Calculated properties

With RPBE//r²SCAN+rVV10, we obtain for the reaction SiH2Cl2(g) → SiH2Cl* + Cl* (dissociative adsorption) at the two atoms of one dimer (bare Si and bare Si) on otherwise H-covered Si(001)-2×1, with one As atom just under the site (2.36 nm² cell) (remark: r2SCAN+rVV10 missed its lab check on barriers; a barrierless path may exist) an activation barrier (from the adsorbed state) of 0.42 eV, a transition-state energy (relative to the separated reactants) of 0.66 eV, a reverse barrier of 1.45 eV and an overall barrier (largest rise from any state to a later one) of 0.66 eV.
With HSE, we obtain for the Wᵢ defect in gallium mononitride (GaN) (spin magnetic moments of 2 and 1 μB in charge states +2 and +1, respectively, metastable in charge state +1) a mass-weighted displacement ΔQ between the charge states (+2/+1) of 2.32 amu^½ Å and a largest displacement of an atom between the charge states (+2/+1) of 0.17 Å.
With r²SCAN+rVV10, we obtain for an anatase cell of 8 TiO₂ units in which aluminum replaces 2 of the titanium atoms and 1 oxygen atom is missing (lowest arrangement found, (101) film at -2% biaxial strain, space group P-1) (remark: not checked against measurements; the anatase cell is partly reconstructed; functionals give different space groups; for one orientation of the dopants) an effective coordination number of Ti of 5.3, a largest displacement of Ti from its ideal site of 0.49 Å and a largest displacement of O from its ideal site of 1.28 Å.
With ωB97M-V//r²SCAN+rVV10, we obtain for the etch reaction YF3(s) + HNMe2(g) → YF2(NMe2)(g) + HF(g) of bulk solid YF₃ (Pnma) (remark: only r2SCAN+rVV10 has a lab check's verdict) an overall reaction energy per atom removed of 6.23 eV.
With r²SCAN+rVV10, we obtain for one Li atom on free-standing monolayer 1H-MoS2 with a 21.8° tilt boundary of pentagons and heptagons, with S-S bonds (remark: this method missed its lab check) a binding energy (at its deepest site, against the free atom, positive if bound) of 3.04 eV, an energy relative to the free atom (at the transition state for passing through) of -1.89 eV, an energy relative to bulk Li (at its deepest site) of -1.42 eV, an energy relative to bulk Li (at the transition state for passing through) of -0.27 eV, an energy relative to an adatom on the pristine sheet (at its deepest site) of -1.14 eV and an energy relative to an adatom on the pristine sheet (at the transition state for passing through) of 0.02 eV.
Calculations on the gas-phase dissociative ionization e⁻ + Co(OMe) → Co + OCH3⁺ (rearranged) + 2 e⁻ with r²SCAN-D4//ωB97X-D3(BJ) (remark: not checked against measurements; a ground state's spin is unsure) yield a thermochemical threshold energy at 0 K of 10.35 eV.
With PBEsol on rescaled r²SCAN geometries, we obtain for an isolated 0.64 nm thick (001) slab of titanium disilicide (TiSi₂) (Fddd, orthorhombic) (3-atomic-layer slab with an ordered overlayer of 5.1 F atoms per nm² adsorbed on its upper surface, axes chosen so that a < b < c) (remark: functionals differ widely on its moments) a largest atomic magnetic moment of 0.00 μB.
Calculations on gaseous BCl2(NH3) (name: amminedichloroboron) with r²SCAN-D4//ωB97X-D3(BJ) (remark: not checked against measurements) yield a vertical ionization energy of 6.94 eV, an adiabatic ionization energy of 5.71 eV, a vertical electron affinity of 0.20 eV, an adiabatic electron affinity (the anion is in loosely held pieces) of 0.25 eV and an anion vertical detachment energy (the anion is in loosely held pieces) of 2.09 eV.
With scalar-relativistic CCSD(T), we obtain for a free pair of neutral copper and rhodium atoms (lowest state found, E(AB) − E(A) − E(B)) (remark: not checked against measurements; less sure, as one determinant describes the pair poorly) an interaction energy (0.5 Å apart) of 2022.9 eV.
With PBEsol on r²SCAN+rVV10 geometries, we obtain for rutile-type TiO₂ with 1 substitutional La on the Ti sublattice and 1 interstitial H per 8-formula-unit cell (lowest-energy arrangement identified, zero stress, space group P1, ideal rutile cell setting with a ≤ b) (remark: this method missed its lab check; the rutile cell is partly reconstructed) an optical permittivity along a of 5.51, an optical permittivity along b of 5.65 and an optical permittivity along c of 6.50.
With r²SCAN-D4/SMD//B3LYP-D4 with no outer waters, we obtain for the aqueous conversion of [Cu(C2H7NO)(H2O)4]²⁺ (octahedral, doublet, ligand bound by 1 alcohol OH and 1 amine N, protonated at coordinated alcohol O) to [Cu(C2H7NO)(H2O)5]²⁺ (octahedral, doublet, ligand bound by 1 amine N, protonated at alcohol O) (balanced by liquid water; ligand, in any protonation state: ethanolamine) (remark: not checked against measurements) a standard Gibbs energy change at 25 °C of 16.8 kJ/mol.
Calculations on interstitial Al in Nb4N3 (I4/mmm) with PBEsol on r²SCAN geometries (remark: not checked against measurements) yield a solution energy (against bulk Al) of 4.77 eV.
With ωB97M-V/C-PCM//B3LYP-D4 with no outer waters and a literature proton hydration energy, we obtain for the acid dissociation [Cr(HO₂)₂(H₂O)₄]⁺ ⇌ [Cr(HO₂)₂(OH)(H₂O)₃] + H⁺ in water (ligand, in any protonation state: peroxide) (remark: the same calculation in ωB97M-V/SMD missed its lab check) a pKa at 25 °C of 2.0.
With HSE06 on r²SCAN geometries, we obtain for an O atom (neighbours Ga at 1.87 Å (which has 4 O), Ga at 1.92 Å (4 O), Ga at 2.12 Å (5 O); 3.95 Å from the defect) at an O vacancy (charge +2; the missing O was bonded to 1 In and 2 Ga; nearest metals Ga at 2.4 Å, In at 2.5 Å, Ga at 2.9 Å, Ga at 2.9 Å and Ga at 3.3 Å) in amorphous In-Ga-Zn oxide (In:Ga:Zn = 1:4:1) (remark: such values missed their lab check; a learned potential made the glass) a quadrupole coupling C_Q of ¹⁷O of 4.59 MHz and a field-gradient asymmetry η of 0.73.
Calculations on the etch step (*N)2(*NH)SiBr + H2O(g) → (*N)2SiBr(OH)···*NH2 (H2O adding across the Si-N back bond (to *NH)) on β-Si₃N₄(0001) slab capped with 6.0 NH₂/nm² and 6.0 NH/nm² (lateral cell size: 1.50 nm²) with r²SCAN+rVV10 (remark: not checked against measurements; other bonds change too; the product isn't quite the equation's) yield a reaction energy (from the separated reactants to the product) of -1.19 eV.
Calculations on interstitial H in a non-crystalline In-Ga-Zn mixed oxide (In:Ga:Zn = 2:3:1 by moles of metal) (simulation cell of 174 atoms, sample ID 8) with DD-PBE0 + transition-state theory with r²SCAN prefactors (remark: a learned potential made the glass; the activation energy is too high, to judge by measurements; the highest saddle's energy is only estimated) yield a log10 of the defect's diffusivity in cm²/s (charge +1, at 100 °C) of -19.0, a log10 of the defect's diffusivity in cm²/s (charge +1, at 200 °C) of -15.3, a log10 of the defect's diffusivity in cm²/s (charge +1, at 300 °C) of -12.8 and a log10 of the defect's diffusivity in cm²/s (charge +1, at 400 °C) of -11.1.